First-principles data

With transition-state theory on rev-vdW-DF2//r2SCAN+rVV10, we obtain for the reaction O-H* + HfI4 → O-HfI3* + HI at a full inhibitor layer of aniline (bound by aniline + OH* → C6H6N* + H2O; 4.2 per nm²) on amorphous HfO2 with 6.7 OH/nm² (lateral cell area 1.19 nm², under 10 Pa of gas) (remark: not checked against measurements; a higher saddle may lie on the way; one patch of a glass that a learned potential made; with estimated vibrations) a decadic logarithm of the rate coefficient in s⁻¹ for reaction out of the adsorbed state at 250 °C of -14.0. With transition-state theory on HSE06-D3(BJ)//r2SCAN+rVV10, we obtain for the reaction MoCl5 → MoCl4* + Cl* (opening one of the surface's Si-O bonds) on amorphous SiO2 with 4.1 × 10¹⁴ F atoms/cm² (lateral cell area 1.45 nm², under 10 Pa of gas) (remark: r2SCAN+rVV10 missed its lab check on sticking probabilities; one patch of a glass that a learned potential made; the slab has a lower form; with estimated vibrations) a decadic logarithm of the rate coefficient in s⁻¹ for reaction out of the adsorbed state at 250 °C of -1.3. With transition-state theory on rev-vdW-DF2//r2SCAN+rVV10, we obtain for the reaction TiCl4 → TiCl3* + Cl* at a full inhibitor layer of acetylacetone (enol) (bound by Hacac → C5H7O2* + ½ H2; 3.4 per nm²), less one molecule per cell, on bare TiN(100) (1.78 nm² cell, gas at 10 Pa) (remark: not checked against measurements; from a constrained structure, not a true saddle; the adsorbed precursor is ionized, so this holds only at about one per cell; the rate leaves out the wait in a deeper state, so may be far too fast; the top may be a constrained point on the way into the layer; with estimated vibrations) a decadic logarithm of the rate coefficient in s⁻¹ for reaction out of the adsorbed state at 250 °C of 9.4. Calculations on the reaction Mo(C6H6)* + H2 → MoH(C6H6·H)* on amorphous Al2O3 with 7.2 OH groups per square nanometer and the Mo(C6H6) adsorbate left when Mo(C6H6)2 reacts and C6H6 leaves (lateral cell area 1.11 nm², under 10 Pa of gas) with transition-state theory on HSE06-D3(BJ)//r2SCAN+rVV10 (remark: not checked against measurements; a lower path may exist; one patch of a glass that a learned potential made; the precursor's own reaction is doubtful; the slab has a lower form; with estimated vibrations) yield a decadic logarithm of the rate coefficient in s⁻¹ for reaction out of the adsorbed state at 250 °C of 2.6. With transition-state theory on ωB97M-V//r2SCAN+rVV10, we obtain for the reaction [C5H7O2]* + Ru(EtCp)2 → EtCp* + [C5H7O2]Ru(EtCp) (Ru(EtCp)2 = bis(ethylcyclopentadienyl)ruthenium) at a full inhibitor layer of acetylacetone (enol) (bound by Hacac + NH2* → C5H7O2* + NH3; 3.4 per nm²) on amorphous Si3N4 with 4.3 NH2 and 4.3 NH per nm² (1.16 nm² cell, gas at 10 Pa) (remark: not checked against measurements; from a constrained structure, not a true saddle; its edge-sharing tetrahedra may be unusually reactive; one patch of a glass that a learned potential made; the slab has a lower form; with estimated vibrations) a decadic logarithm of the rate coefficient in s⁻¹ for reaction out of the adsorbed state at 250 °C of -64.9. Calculations on the reaction [C5H7O2]* + Ru(chd)(CO)3 → [C5H7O2]Ru(chd)(CO)2* + CO (Ru(chd)(CO)3 = tricarbonyl(1,3-cyclohexadiene)ruthenium) at a full inhibitor layer of acetylacetone (enol) (bound by Hacac → C5H7O2* + ½ H2; 2.5 per nm²), less one molecule per cell, on clean Ru(0001) surface (lateral cell area 1.57 nm², under 10 Pa of gas) with transition-state theory on rev-vdW-DF2//r2SCAN+rVV10 (remark: not checked against measurements; an unconfirmed saddle; with estimated vibrations) yield a decadic logarithm of the rate coefficient in s⁻¹ for reaction out of the adsorbed state at 250 °C of -11.7.